First-principles data

| Crystal | Space group | Theory | Volume [Å³/atom] |
|---|---|---|---|
| ordered AuI₀.₇₅Cl₀.₂₅ | Pmm2 | rev-vdW-DF2 | 31.0 |
| LuAsS | Pnma | PBE | 19.9 |